Calculations on interstitial Ni in ZnO (defect charge +2, spin moment 2 μ_B, concentration 1·10²⁰ cm⁻³, neglecting scattering by free electrons and holes) with r²SCAN + T-matrix and Boltzmann transport (remark: this method missed its lab check on dopants that give free carriers; the defect's scattering is probably a little low; leaves out scattering by the defect's spin or reorientation) yield an average inverse relaxation time for phonon-defect scattering at 1.5 THz (force-constant change ΔK only) of 4.6 ns⁻¹, an average inverse relaxation time for phonon-defect scattering at 2 THz (force-constant change ΔK only) of 58 ns⁻¹, an average inverse relaxation time for phonon-defect scattering at 3 THz (force-constant change ΔK only) of 78 ns⁻¹ and an average inverse relaxation time for phonon-defect scattering at 4 THz (force-constant change ΔK only) of 95 ns⁻¹.

Calculations on Mg at a substitutional site in cubic diamond (C) (neutral charge state, spin moment 2 μ_B, defect density 1×10²⁰ cm⁻³) with r²SCAN + T-matrix and Boltzmann transport (remark: this method missed its lab check; leaves out scattering by the defect's spin or reorientation; rough, as its spin state depends on the k-points; rough, as a distortion around the defect is nearly unstable; sensitive to a small gap between the defect's levels) yield an average inverse relaxation time for phonon-defect scattering at 4 THz (force-constant change ΔK only) of 1600 ns⁻¹, an average inverse relaxation time for phonon-defect scattering at 6 THz (force-constant change ΔK only) of 39 ns⁻¹, an average inverse relaxation time for phonon-defect scattering at 8 THz (force-constant change ΔK only) of 68 ns⁻¹, an average inverse relaxation time for phonon-defect scattering at 12 THz (force-constant change ΔK only) of 380 ns⁻¹, an average inverse relaxation time for phonon-defect scattering at 16 THz (force-constant change ΔK only) of 250 ns⁻¹ and an average inverse relaxation time for phonon-defect scattering at 24 THz (force-constant change ΔK only) of 170 ns⁻¹.

Calculations on O-site S in beta-Ga2O3 (O site of threefold coordination with two octahedrally coordinated Ga neighbors, +2 charge state, S displaced off the site, without scattering by free carriers, defect density 1×10^20 cm^-3) with HSE06 (partly with r²SCAN force constants) + T-matrix and Boltzmann transport (remark: the same calculation in r2SCAN missed its lab check on dopants that give free carriers; the defect's scattering is probably a little low) yield an average inverse relaxation time for phonon-defect scattering at 1.5 THz (force-constant change ΔK only) of 4.9 ns⁻¹, an average inverse relaxation time for phonon-defect scattering at 2 THz (force-constant change ΔK only) of 22 ns⁻¹, an average inverse relaxation time for phonon-defect scattering at 3 THz (force-constant change ΔK only) of 100 ns⁻¹, an average inverse relaxation time for phonon-defect scattering at 4 THz (force-constant change ΔK only) of 130 ns⁻¹ and an average inverse relaxation time for phonon-defect scattering at 6 THz (force-constant change ΔK only) of 130 ns⁻¹.